DFT results

PBE gives orthorhombic CaNiGe (space group Pnma) a magnetic moment of 0.00 μB per atom.
PBE gives rhombohedral LiVBr₃ (space group R3̄c) a magnetic moment of 0.60 μB per atom.